Q: What does r2SCAN meta-GGA give for the Hf4 Mg1 Zr5(110) surface (space group P4/mmm, no. 123) (8.9 Å thick film)?
A: The mean distance to the nearest neighbour is 3.002 Å, the distance between the film's outermost nuclei is 6.978 Å and the shortest distance between two atoms is 2.990 Å.

Q: What does r2SCAN meta-GGA give for the Al3 Pd1(100) surface (space group Pnma, no. 62) (10.1 Å thick film)?
A: The mean distance to the nearest neighbour is 2.507 Å, the distance between the film's outermost nuclei is 8.404 Å and the shortest distance between two atoms is 2.471 Å.

Task: estimate the HSE06 hybrid DFT result for the Be1 Na1 P1(100) surface (space group P4/nmm, no. 129) (13.1 Å thick film).
Answer: mean distance to the nearest neighbour 2.411 Å, distance between the film's outermost nuclei 11.63 Å and shortest distance between two atoms 2.121 Å

Q: What does r2SCAN meta-GGA give for the Co1 Pd2(001) surface (space group Immm, no. 71) (12.1 Å thick film)?
A: The mean distance to the nearest neighbour is 2.643 Å, the distance between the film's outermost nuclei is 10.87 Å and the shortest distance between two atoms is 2.632 Å.

Task: estimate the r2SCAN meta-GGA result for the Hf3 Mo2 Pd1(010) surface (space group Cmmm, no. 65) (20.6 Å thick film).
Answer: mean distance to the nearest neighbour 2.799 Å, distance between the film's outermost nuclei 18.35 Å and shortest distance between two atoms 2.769 Å

Task: estimate the HSE06 hybrid DFT result for the As1 Ga2 In2 P3(010) surface (space group Cm, no. 8) (8.1 Å thick film).
Answer: mean distance to the nearest neighbour 2.399 Å, distance between the film's outermost nuclei 6.654 Å and shortest distance between two atoms 2.303 Å

Task: estimate the r2SCAN meta-GGA result for the (110) surface of MgZrZn2 (space group Fm-3m) (16.1 Å film).
Answer: mean distance to the nearest neighbour 2.787 Å, distance between the film's outermost nuclei 14.31 Å and shortest distance between two atoms 2.723 Å

Q: What does HSE06 hybrid DFT give for the As1 In3 P2(100) surface (space group Pmn2_1, no. 31) (4.2 Å thick film)?
A: The mean distance to the nearest neighbour is 2.507 Å, the distance between the film's outermost nuclei is 2.809 Å and the shortest distance between two atoms is 2.483 Å.

Q: What does DFT (PBEsol) give for the N1 Ti1 V1(11-20) surface (space group P3m1, no. 156) (7.2 Å thick film)?
A: The mean distance to the nearest neighbour is 1.948 Å, the distance between the film's outermost nuclei is 5.776 Å and the shortest distance between two atoms is 1.863 Å.

Task: estimate the rVV10 result for a sheet of In2HfSe3 (space group P21/m) (2 layers).
Answer: mean distance to the nearest neighbour 2.801 Å, height between the outermost atoms 21.02 Å and mean spacing of the layers 10.68 Å

Q: What does DFT (PBEsol) give for the Al1 Ca1 Cu1(100) surface (space group I4/mmm, no. 139) (8.6 Å thick film)?
A: The mean distance to the nearest neighbour is 2.639 Å, the distance between the film's outermost nuclei is 6.452 Å and the shortest distance between two atoms is 2.393 Å.

Task: estimate the DFT (PBEsol) result for the (100) surface of CeNi2Si2 (space group I4/mmm) (8.0 Å film).
Answer: mean distance to the nearest neighbour 2.383 Å, distance between the film's outermost nuclei 6.171 Å and shortest distance between two atoms 2.233 Å

Task: estimate the r2SCAN meta-GGA result for the (010) surface of Cu2SiSe3 (space group Cc) (11.6 Å film).
Answer: mean distance to the nearest neighbour 2.299 Å, distance between the film's outermost nuclei 10.26 Å and shortest distance between two atoms 2.250 Å

Task: estimate the DFT (PBEsol) result for the Na1 O8 S2 Tm1(010) surface (space group P2_1/m, no. 11) (10.3 Å thick film).
Answer: mean distance to the nearest neighbour 1.619 Å, distance between the film's outermost nuclei 9.442 Å and shortest distance between two atoms 1.447 Å

Task: estimate the r2SCAN meta-GGA result for the silver indium diselenide(11-20) surface (space group R3m, no. 160) (4.3 Å thick film).
Answer: mean distance to the nearest neighbour 2.538 Å, distance between the film's outermost nuclei 3.138 Å and shortest distance between two atoms 2.528 Å

Q: What does r2SCAN meta-GGA give for the Pd1 Ta5(110) surface (space group P4/mmm, no. 123) (9.3 Å thick film)?
A: The mean distance to the nearest neighbour is 2.728 Å, the distance between the film's outermost nuclei is 6.898 Å and the shortest distance between two atoms is 2.685 Å.